Calculated properties

At the HSE06 ΔSCF on r2SCAN+rVV10 geometries level, an N atom (in a molecule with no bond to the surface; bonded to 2 C; accepting an H bond from O) of intact adsorbed pyridine on α-cristobalite SiO2(101) with 2.4 OSiMe3 and 2.4 OH per nm² (coverage 0.61 per nm²) (remark: its lab check passed, but had no case like this; one of several forms of this termination) shows a N 1s binding energy (referenced to the vacuum level of the adsorbate-free surface, calibrated to one measured line) of 404.53 eV. At the PBEsol ΔSCF on r2SCAN+rVV10 geometries level, a surface N atom (bonded to 3 Si; 3.7 Å below the adsorbate-free surface's top heavy atom) beside intact adsorbed Ti(NMe2)4 on amorphous Si3N4 with 4.3 NH2 and 4.3 NH per nm² (coverage 0.86 per nm²) (remark: its lab check passed, but had no case like this; one small patch, and a learned potential made the glass; the surface is metastable, as it has a lower form; partly dissociated, with a bond stretched by over 18%; a bond of the surface opens) shows a N 1s binding energy (referenced to the vacuum level of the adsorbate-free surface, calibrated to one measured line) of 401.32 eV and a N 1s chemical shift referenced to the substrate's own N 1s line of 0.16 eV.